- NiS2O8 (No. 146): r2SCAN+U shifted to the HSE06 gap refractive index at 589 nm (across c) 1.95, refractive index at 589 nm (along c) 1.83
- AlTi2HfC (No. 123): r2SCAN meta-GGA volume 15.5 Å³/atom